outward diffusive transport of carbon at the aluminum termination of θ-CuAl2(001) (1.4 C atoms/nm², from its most stable site up to 2.15 Å deep to that on the surface) was studied in rev-vdW-DF2 (remark: not checked against measurements; a lower minimum on the inner side makes the barrier from there higher; the highest saddle may be that of a move along the surface; not the effective barrier, as the route passes a lower minimum that would trap the atom), where its transition-state energy relative to the initial state, excluding zero-point energy equals 0.74 eV.
Within HSE06 ΔSCF on r2SCAN geometries, an O atom (neighbours In at 2.09 Å (which has 6 O), In at 2.12 Å (5 O), In at 2.23 Å (5 O), In at 2.53 Å (5 O); 2.55 Å from the defect) at interstitial H (charge -1; as H on metal; nearest metals In at 1.8 Å, In at 2.0 Å, Ga at 3.2 Å, Zn at 3.3 Å and Ga at 3.5 Å) in amorphous multicomponent oxide with In, Ga and Zn cations in a mole ratio of 3:1:1 (remark: not checked against measurements; a learned potential made the glass; usually not the lowest form at this charge; without the cell's charged background, about 0.2 eV higher per unit of positive charge) is found to have a XPS chemical shift ΔE_b of the O 1s level relative to its mean in the defect-free film of -0.65 eV.
Within RPBE//rev-vdW-DF2, the reaction Ru(OH)* → Ru* + OH* on Al/Ru-terminated RuAl(110) (remark: this method puts whole depositions too far uphill) is found to have a reaction energy at infinite separation of the adsorbed species of 0.36 eV.
Within RPBE on r2SCAN geometries, Cr diffusion via vacancies in cubic Mo3Al [Pm-3n] (on Mo's site, paired with a vacancy of Mo) is found to have a transition-state chromium magnetic moment of 0 μ_B.